Simulation summary

Crystal & System & Method & Remark & Result \\
\hline
oxidative attack of H$_2$O$_2$ on the Si–Si bond of SiH$_2$(SiH$_3$)–SiH$_3$ (a cluster representing silicon) in water & microsolvated by 4 additional H2O, c(etchant) = 1 mol/L, oxidation in multiple steps & PBE0-D3(BJ)/SMD//B3LYP-D4 & this method missed its lab check; in ωB97M-V/SMD it lies below a neighboring minimum, so is no barrier from that side & Gibbs energy of the first transition state relative to the separated reactants (Si-O forms and 2 H transfers, 25 °C) 85.1 kJ/mol \\
the aqueous cleavage of the Si-Si bond of SiHF2-SiH3 (a cluster model of silicon) by NH2O⁻ & 3 further explicit waters, etchant at 1 mol/L, associative path & PBE0-D3(BJ)/SMD//B3LYP-D4 & this method missed its lab check; no saddle was found, so a constrained structure stands in for it & Gibbs energy of the first transition state relative to the separated reactants (Si-O forms, 25 °C) 26.5 kJ/mol \\
Ga(OH)$_2$(H$_2$O)-PH$_2$ + H$_2$O$_2$ reaction in water (Ga–P bond oxidation, cluster model of GaP) & microsolvated by 3 additional H2O, c(etchant) = 1 mol/L, oxidation in multiple steps & r2SCAN-D4/SMD//B3LYP-D4 & this method missed its lab check; includes the metal's uptake of water; the metal may hold too few waters & Gibbs energy of the first transition state relative to the separated reactants (Ga-O forms and 2 H transfers, 25 °C) 13.6 kJ/mol; Gibbs energy of the first intermediate relative to the separated reactants (with the bond whole and a new group other than water on the metal, 25 °C) -9.5 kJ/mol; Gibbs energy of the second transition state relative to the separated reactants (H transfer, 25 °C) 43.5 kJ/mol; Gibbs energy of the second intermediate relative to the separated reactants (with the bond whole and a new group other than water on the metal, 25 °C) 7.4 kJ/mol; Gibbs energy of the third transition state relative to the separated reactants (P-O forms, Ga-P breaks, O-O breaks and H transfer, 25 °C) 37.8 kJ/mol \\
aqueous cleavage of the Si-O bond of Si(CH3)(OH)2-OSiH3 (a cluster model of a low-k organosilicate) by water (helped by acetic acid) & explicit solvation by 3 further H2O, 1 mol dm⁻³ etchant, by an associative mechanism & LC-ωPBE-D3(BJ)/SMD//B3LYP-D4 & this method missed its lab check; in ωB97M-V/SMD it lies below a neighboring minimum, so is no barrier from that side & Gibbs energy of the first transition state relative to the separated reactants (Si-O forms, 25 °C) 71.2 kJ/mol \\
Si-O bond-breaking step in wet etching of SiO$_2$ (modeled by the SiF$_3$-OSi(OH)$_3$ cluster) by liquid water & extra explicit H2O: 4, medium: pure water, mechanism: associative & r2SCAN-D4/SMD//B3LYP-D4 & this method missed its lab check; the vibrations don't confirm a saddle & Gibbs energy of the first transition state relative to the separated reactants (Si-O forms, 25 °C) 16.9 kJ/mol \\
aqueous cleavage of the Ge-Ge bond of Ge(OH)2-Ge on an edge of a ten-atom cage cut from germanium and capped with H, as on a (100) face (a cluster model of germanium) by water & adduct-free direct route in pure H₂O, 3 explicit waters in addition to the reactants & ωB97M-V/SMD//B3LYP-D4 & this method missed its lab check; no saddle was found, so a constrained structure stands in for it & Gibbs energy of the first transition state relative to the separated reactants (Ge-O forms and Ge-Ge breaks, 25 °C) 129.7 kJ/mol \\
Ga(OH)$_2$(H$_2$O)-AsH$_2$ + Cl$_2$ reaction in water (Ga–As bond oxidation, cluster model of GaAs) & microsolvated by 3 additional H2O, c(etchant) = 1 mol/L, oxidation in multiple steps & PBE0-D3(BJ)/SMD//B3LYP-D4 & this method missed its lab check; no saddle was found, so a constrained structure stands in for it; in ωB97M-V/SMD it lies below a neighboring minimum, so is no barrier from that side; includes the metal's uptake of water; the metal may hold too few waters & Gibbs energy of the first transition state relative to the separated reactants (As-Cl forms and Cl-Cl breaks, 25 °C) 4.6 kJ/mol \\
Si-Si bond rupture of SiHF-Si under attack by OH⁻ (with N(CH$_3$)$_4$⁺) in aqueous solution, on an edge of a ten-atom cage of silicon with H caps, as on a (100) face (cluster model) & 3 additional explicit water molecules, 1 M preassociated etchant, associative pathway & ωB97M-V/C-PCM//B3LYP-D4 & this method missed its lab check; no saddle was found, so a constrained structure stands in for it & Gibbs energy of the first transition state relative to the separated reactants (Si-O forms and H transfer, 25 °C) 29.0 kJ/mol; Gibbs energy of the second transition state relative to the separated reactants (Si-Si breaks, 25 °C) -32.4 kJ/mol \\
aqueous oxalic acid attack breaking the Hf-O bond of Hf(OH)$_3$-OHf(OH)$_3$ (HfO$_2$ cluster model) & 1 M etchant, 3 more waters treated explicitly, bond from the metal to the incoming group forms first & LC-ωPBE-D3(BJ)/SMD//B3LYP-D4 & this method missed its lab check; in ωB97M-V/SMD it lies below a neighboring minimum, so is no barrier from that side; includes the metal's uptake of water; the metal may hold too few waters; forms with a further bridge, which can be much lower, were left out & Gibbs energy of the first transition state relative to the separated reactants (Hf-O forms, 25 °C) -109.1 kJ/mol \\
Ga(OH)$_2$(H$_2$O)-AsH$_2$ + H$_2$O$_2$ reaction in water (Ga–As bond oxidation, cluster model of GaAs) & microsolvated by 3 additional H2O, c(etchant) = 1 mol/L, oxidation in multiple steps & PBE0-D3(BJ)/SMD//B3LYP-D4 & this method missed its lab check; includes the metal's uptake of water; the metal may hold too few waters & Gibbs energy of the first transition state relative to the separated reactants (Ga-O forms, Ga-O breaks and 3 H transfers, 25 °C) 32.1 kJ/mol; Gibbs energy of the intermediate relative to the separated reactants (with the bond whole and a new group other than water on the metal, 25 °C) -4.1 kJ/mol; Gibbs energy of the second transition state relative to the separated reactants (Ga-O forms, As-O forms, Ga-As breaks and O-O breaks, 25 °C) 90.2 kJ/mol \\
aqueous-phase oxidation of SiH$_2$(SiH$_3$)-SiH$_3$ (a model cluster for silicon) by HO$_2$⁻ at the Si-Si bond & microsolvated by 2 additional H2O, c(etchant) = 1 mol/L, oxidation in multiple steps & LC-ωPBE-D3(BJ)/SMD//B3LYP-D4 & this method missed its lab check; the vibrations don't confirm a saddle & Gibbs energy of the first transition state relative to the separated reactants (Si-O forms, 25 °C) 38.1 kJ/mol \\
aqueous-phase Si–H hydrolysis of SiH(OH)$_2$-H by H2O & extra explicit H2O: 3, medium: pure water, mechanism: associative & DLPNO-CCSD(T)/CBS//B3LYP-D4 plus ωB97M-V/SMD solvation & this method missed its lab check; in ωB97M-V/SMD it lies below a neighboring minimum, so is no barrier from that side & Gibbs energy of the first transition state relative to the separated reactants (Si-O forms and H transfer, 25 °C) 83.3 kJ/mol \\
Si–Si bond rupture on H₂O attack in aqueous medium (silicon represented by the cluster Si(OH)$_3$–SiH(SiH$_3$)$_2$) & extra explicit H2O: 3, medium: pure water, mechanism: associative & ωB97M-V/SMD//B3LYP-D4 & this method missed its lab check; in ωB97M-V/SMD it lies below a neighboring minimum, so is no barrier from that side & Gibbs energy of the first transition state relative to the separated reactants (Si-O forms, 25 °C) 51.2 kJ/mol; Gibbs energy of the third transition state relative to the separated reactants (H transfer, 25 °C) 44.0 kJ/mol \\
NH$_3$-facilitated splitting of the BF$_2$-OSi(OH)$_3$ cluster (borosilicate glass model) at its B-O linkage by a water molecule in aqueous medium & explicit solvation by 3 further H2O, 1 mol dm⁻³ etchant, by an associative mechanism & PBE0-D3(BJ)/SMD//B3LYP-D4 & this method missed its lab check; no saddle was found, so a constrained structure stands in for it; in ωB97M-V/SMD it lies below a neighboring minimum, so is no barrier from that side & Gibbs energy of the first transition state relative to the separated reactants (B-O forms and 2 H transfers, 25 °C) 0.9 kJ/mol \\
hydrolytic cleavage of the silicon–oxygen bond of the SiO$_2$ model compound Si(OSiH$_3$)F$_2$-OSiH$_3$ by H$_3$O⁺ in aqueous acid & no added explicit water, 1 mol L⁻¹ etchant, associative reaction path & PBE0-D3(BJ)/SMD//B3LYP-D4 & this method missed its lab check; with so few waters the separated reactants lie too high, so the etchant seems too reactive & Gibbs energy of the first transition state relative to the separated reactants (Si-O forms and H transfer, 25 °C) 105.1 kJ/mol; Gibbs energy of the intermediate relative to the separated reactants (adduct, 25 °C) 70.5 kJ/mol; Gibbs energy of the second transition state relative to the separated reactants (Si-O breaks and H transfer, 25 °C) 99.8 kJ/mol; Gibbs energy of the product complex relative to the separated reactants (25 °C) 44.4 kJ/mol \\
the aqueous oxidation of the Si-Si bond of SiH(OSiH3)(SiH3)-SiH3 (a cluster model of silicon's native oxide) by H2O2 with HF & 3 further explicit waters, etchant at 1 mol/L, its parts already together, multistep oxidation & LC-ωPBE-D3(BJ)/SMD//B3LYP-D4 & this method missed its lab check; in ωB97M-V/SMD it lies below a neighboring minimum, so is no barrier from that side & Gibbs energy of the first transition state relative to the separated reactants (Si-O forms and 2 H transfers, 25 °C) 68.2 kJ/mol \\
the aqueous cleavage of the Sc-O bond of Sc(OH)F(H2O)-OSc(OH)2(H2O) (a cluster model of Sc2O3) by HCl & 3 further explicit waters, etchant at 1 mol/L, its parts already together, a path on which the metal first binds the new group & ωB97M-V/SMD//B3LYP-D4 & this method missed its lab check; includes the metal's uptake of water; the metal may hold too few waters; forms with a further bridge, which can be much lower, were left out & Gibbs energy of the first transition state relative to the separated reactants (Sc-Cl forms, 25 °C) -111.8 kJ/mol; Gibbs energy of the intermediate relative to the separated reactants (with the bond whole and a new group other than water on the metal, 25 °C) -147.7 kJ/mol; Gibbs energy of the second transition state relative to the separated reactants (Sc-O breaks, 25 °C) -91.7 kJ/mol \\
the aqueous cleavage of the Si-N bond of Si(NH2)F2-N(SiH3)2 (a cluster model of silicon nitride) by HF2⁻ with NH4⁺ & 3 further explicit waters, etchant at 1 mol/L, its parts already together, associative path & ωB97M-V/SMD//B3LYP-D4 & this method missed its lab check; in ωB97M-V/SMD it lies below a neighboring minimum, so is no barrier from that side & Gibbs energy of the first transition state relative to the separated reactants (Si-F forms and H transfer, 25 °C) 32.1 kJ/mol; Gibbs energy of the fourth transition state relative to the separated reactants (H transfer, 25 °C) -52.3 kJ/mol \\